First-principles data

According to DFT-LDA, NiCo₅S₈ (I4̄m2) has a density of states within about 0.4 eV of the Fermi level of 0.630 states/eV per atom.
At the HSE06 hybrid DFT level, SnSrO₃ (P2₁/m) shows a lattice constant a of 6.260 Å, a lattice constant b of 4.088 Å and a lattice constant c of 6.952 Å.
According to r2SCAN+rVV10, CdTl₂GeSe₄ (I4̄2m) has a volume of 27.1 Å³/atom.
At the DFT-LDA level, thortveitite-type Sc₂Ge₂O₇(110) surface (C2/m) (10.3 Å film) shows an ionization energy of 7.63 eV.
According to GGA-PBEsol, GaAlO2 (R-3m) has a density of states within about 0.4 eV of the Fermi level of 0.037 states/eV per atom.
According to DFT-LDA, SnZnAu₂Sr(100) surface (I4̄m2) (6.6 Å film) (remark: doubtful) has a density of states within about 0.2 eV of the Fermi level of 0.506 states/eV per atom.
According to r2SCAN meta-GGA, Zn at the Pt position (Zn_Pt) in Ni₉Pd₂Pt (P4/mmm) (1 in 4) has a lattice constant a of 3.607 Å, a lattice constant c of 10.82 Å, a mean distance from the doped site to its 12 nearest neighbours of 2.529 Å and a change in volume per atom of -0.484 %.
At the GGA-PBEsol level, the (101) surface of CrPt (P4/mmm) (13.0 Å film) (remark: not the ground state; doubtful: the cells may be in different spin or electronic states, so their differences needn't come from the stated change) shows a mean distance to the nearest neighbour of 2.545 Å and a shortest distance between two atoms of 2.389 Å.